First-principles data

DFT-r2SCAN run on CdPtF6 (P-31c, No. 163), on the lattice of ZnPtF6 (remark: doubtful) finished: hole mass (harmonic mean over directions) = 4.940 m_e
HLE16 run on K2HgGeSe4 (I-42m, No. 121) (remark: doubtful) finished: hole mass (harmonic mean over directions) = 1.841 m_e
PBEsol+D3 run on AuPS2 (Pm) finished: hole mass (harmonic mean over directions) = 0.841 m_e
r2SCAN+D4+SOC run on C18H12N4 (P-1, No. 2) (remark: doubtful) finished: hole mass (harmonic mean over directions) = 0.781 m_e
r2SCAN+D3(BJ) run on C5H4N2O3Se2 (P-1), on the lattice of C5H4N2O3S2 finished: hole mass (harmonic mean over directions) = 2.034 m_e
DFT-PBEsol run on CaCu2In2S5 (P1, No. 1) (remark: doubtful: the gap is so narrow that the bands may be inverted) finished: hole mass (harmonic mean over directions) = 0.319 m_e
WC run on K2SI3Br3 (Fmm2, No. 42) (remark: doubtful) finished: hole mass (harmonic mean over directions) = 0.778 m_e
DFT-PBEsol run on BiNbO4 (Cmc21), +2% uniaxial strain along [100] finished: hole mass (harmonic mean over directions) = 1.379 m_e, energy relative to the unstrained cell = 4.659 meV/atom, uniaxial stress, positive in tension = 5.564 GPa
DFT-r2SCAN run on Ba4Ca2SnGeTe8 (C2/m, No. 12), +3% shear strain between [001] and [010] (remark: doubtful) finished: hole mass (harmonic mean over directions) = 0.834 m_e
GAM run on SrCdW2O8 (I-4, No. 82) finished: hole mass (harmonic mean over directions) = 2.771 m_e
optB88-vdW run on antimonyl bromide (SbOBr) (P4/nmm, No. 129) finished: hole mass (harmonic mean over directions) = 0.815 m_e
DFT-r2SCAN run on La2Hf2O5Se2 (I4/mmm, No. 139), +1.5% biaxial strain in the (001) plane, other dimensions held finished: hole mass (harmonic mean over directions) = 0.618 m_e, mean in-plane stress, positive in tension = 4.273 GPa
rev-vdW-DF2 run on Hf3S5Se (Cm, No. 8), +1.5% shear strain between [010] and [100] finished: hole mass (harmonic mean over directions) = 0.339 m_e, energy relative to the unstrained cell = 0.378 meV/atom, shear stress = 0.357 GPa
BLYP run on NaCaSbCl6 (P312, No. 149) (remark: doubtful) finished: hole mass (harmonic mean over directions) = 1.792 m_e
DFT-PBEsol run on Rb3NaAu2P2 (Pm, No. 6) (remark: doubtful) finished: hole mass (harmonic mean over directions) = 1.425 m_e
DFT (LDA) run on SnWO5 (C2, No. 5), +1% uniaxial strain along [010] finished: hole mass (harmonic mean over directions) = 3.038 m_e
DFT-r2SCAN run on BaSe2Mo2O11 (Cmc2_1, No. 36), +2.25% biaxial strain in the (010) plane, other dimensions held (remark: doubtful) finished: hole mass (harmonic mean over directions) = 4.147 m_e
WC run on Mg3Zn3S2Se4 (P3m1, No. 156), at 1 GPa finished: hole mass (harmonic mean over directions) = 0.425 m_e
v2-sregTM run on B2GaAl2N5 (I-4m2, No. 119) finished: hole mass (harmonic mean over directions) = 1.035 m_e
GAM run on Li4SnSiS6 (Cm, No. 8) finished: hole mass (harmonic mean over directions) = 1.260 m_e
TPSS run on NaAgO2 (Cmcm, No. 63) finished: hole mass (harmonic mean over directions) = 2.066 m_e
DFT-r2SCAN run on MgHg2Te3 (Cc, No. 9) finished: hole mass (harmonic mean over directions) = 0.159 m_e, shear modulus (Hill average) = 13.71 GPa, Young's modulus (Hill average) = 36.82 GPa, Poisson's ratio (Hill average) = 0.343, longitudinal speed of sound in a polycrystal = 2.993 km/s
TASK run on AuHg2GaSe3S (Cm, No. 8) finished: hole mass (harmonic mean over directions) = 0.156 m_e
DFT (LDA) run on C12H6N2O2S (P21/c) (remark: doubtful: the result may have an error that comes from the set-up or the analysis) finished: hole mass (harmonic mean over directions) = 4.081 m_e